First-principles data

gaseous Ir(hfac)(CO)⁺, doublet, cation of: carbonyl(hexafluoroacetylacetonato)iridium
functional: ωB97X-D3(BJ)
zero-point energy: 2.110 eV

gaseous NiCpF⁺, doublet, cation of: (cyclopentadienyl)fluoronickel
functional: ωB97X-D3(BJ)
zero-point energy: 2.319 eV

gaseous TiHCl2⁻, triplet, anion of: dichlorohydridotitanium
functional: ωB97X-D3(BJ)
zero-point energy: 0.183 eV

gaseous Nb(NtBu)Br, name: bromo(tert-butylimido)niobium
functional: ωB97X-D3(BJ)
zero-point energy: 3.476 eV

gaseous TaCl(OH)⁻, triplet, anion of: chloro(hydroxo)tantalum
functional: ωB97X-D3(BJ)
remark: a ground state's spin is unsure
zero-point energy: 0.349 eV
lowest harmonic vibrational frequency: 48 cm-1
highest harmonic frequency ω<sub>max</sub>: 4073 cm-1

gaseous FeBr2(CO)⁺, sextet, cation of: dibromo(carbonyl)iron
functional: ωB97X-D3(BJ)
zero-point energy: 0.250 eV
lowest harmonic vibrational frequency: 31 cm-1
highest harmonic frequency ω<sub>max</sub>: 2366 cm-1

gaseous [(CuCl)2]⁺, doublet, cation of: copper monochloride dimer
functional: ωB97X-D3(BJ)
zero-point energy: 0.088 eV

gaseous n-Si4H10, name: tetrasilane
functional: ωB97X-D3(BJ)
zero-point energy: 2.308 eV

gaseous SnMe2Cl2⁻, doublet, anion of: dichlorodimethyltin
functional: ωB97X-D3(BJ)
zero-point energy: 1.990 eV

gaseous BiOF⁻, doublet, anion of: fluorooxobismuth
functional: ωB97X-D3(BJ)
zero-point energy: 0.084 eV

gaseous tBu⁺, singlet, cation of: tert-butyl radical
functional: ωB97X-D3(BJ)
zero-point energy: 3.196 eV

gaseous SiMe2I⁻, singlet, anion of: iododimethylsilicon
functional: ωB97X-D3(BJ)
zero-point energy: 2.001 eV

gaseous AsCl2, name: arsenic dichloride
functional: ωB97X-D3(BJ)
zero-point energy: 0.064 eV

gaseous NClBr2, name: dibromochloroamine
functional: ωB97X-D3(BJ)
zero-point energy: 0.162 eV

gaseous Zr(SH)⁻, singlet, rearranged, anion of: (sulfanyl)zirconium
functional: ωB97X-D3(BJ)
zero-point energy: 0.146 eV

gaseous TaCl5(NHMe2)⁻, doublet, anion of: pentachloro(dimethylamine)tantalum
functional: ωB97X-D3(BJ)
zero-point energy: 2.793 eV

gaseous GaCl2(NH2), name: amidodichlorogallium
functional: ωB97X-D3(BJ)
zero-point energy: 0.765 eV
lowest harmonic vibrational frequency: 126 cm-1
highest harmonic frequency ω<sub>max</sub>: 3744 cm-1

gaseous Mo(PhEt)(CO)3⁻, doublet, anion of: tricarbonyl(ethylbenzene)molybdenum
functional: ωB97X-D3(BJ)
zero-point energy: 4.917 eV

gaseous SeO2Br, name: bromodioxoselenium
functional: ωB97X-D3(BJ)
zero-point energy: 0.182 eV

gaseous Si(GeH3)F3⁺, doublet, cation of: trifluoro(germyl)silane
functional: ωB97X-D3(BJ)
zero-point energy: 0.872 eV
lowest harmonic vibrational frequency: 80 cm-1
highest harmonic frequency ω<sub>max</sub>: 2266 cm-1

gaseous SiH3(nPr)⁺, doublet, cation of: propylsilane
functional: ωB97X-D3(BJ)
zero-point energy: 3.149 eV

gaseous SbS2, name: antimony disulfide
functional: ωB97X-D3(BJ)
zero-point energy: 0.063 eV

gaseous Rh(NH2)⁺, quartet, cation of: amidorhodium
functional: ωB97X-D3(BJ)
zero-point energy: 0.652 eV

gaseous Nb(SiH3)F4⁺, doublet, rearranged, cation of: tetrafluoro(silyl)niobium
functional: ωB97X-D3(BJ)
zero-point energy: 0.948 eV

gaseous BHCl2⁺, doublet, cation of: dichloroborane
functional: ωB97X-D3(BJ)
zero-point energy: 0.274 eV

gaseous RuO2(OH)2⁻, doublet, anion of: dihydroxodioxoruthenium
functional: ωB97X-D3(BJ)
zero-point energy: 0.916 eV
lowest harmonic vibrational frequency: 131 cm-1
highest harmonic frequency ω<sub>max</sub>: 3891 cm-1

gaseous CoI, name: cobalt monoiodide
functional: ωB97X-D3(BJ)
zero-point energy: 0.017 eV
vibrational wavenumber in the harmonic approximation: 267 cm-1

gaseous SiH(vinyl)⁺, doublet, cation of: hydrido(vinyl)silicon
functional: ωB97X-D3(BJ)
zero-point energy: 1.347 eV
lowest harmonic vibrational frequency: 219 cm-1
highest harmonic frequency ω<sub>max</sub>: 3254 cm-1

gaseous RhH3⁺, doublet, rearranged, cation of: rhodium trihydride
functional: ωB97X-D3(BJ)
zero-point energy: 0.571 eV

gaseous IrH(CO), name: carbonylhydridoiridium
functional: ωB97X-D3(BJ)
zero-point energy: 0.427 eV

gaseous SF3Cl⁺, doublet, in loosely held pieces, cation of: chlorotrifluorosulfur
functional: ωB97X-D3(BJ)
zero-point energy: 0.284 eV
lowest harmonic vibrational frequency: 87 cm-1
highest harmonic frequency ω<sub>max</sub>: 993 cm-1

gaseous VCl⁻, quartet, anion of: vanadium monochloride
functional: ωB97X-D3(BJ)
zero-point energy: 0.019 eV
vibrational wavenumber in the harmonic approximation: 308 cm-1